With r2SCAN+rVV10, we obtain for the etch step ClF(g) → Cl (on the site's neighbour Si and a further Si) + F (on the site's own Si), with the surface's Si-Si parted, and Si-Cl formed (the first reaction of ClF near the Si-Si dimer bond of (*Si)2(*SiCl)SiCl) on (100) silicon with a 2×1 dimer reconstruction and every dimer atom singly Cl-terminated (1.18 nm² cell) (remark: a ligand bridges two atoms, which the equation doesn't show) a zero-point correction to the reaction energy (from the separated reactants to the product) of 0.04 eV.
With r2SCAN+rVV10, we obtain for the etch step HCl(g) → Cl (on 1 Si) + H (on 1 N) (HCl splitting its H-Cl bond, starting over Si and N) on bare β-Si3N4(10-10) (1.32 nm² cell) a zero-point correction to the reaction energy (from the separated reactants to the product) of 0.16 eV.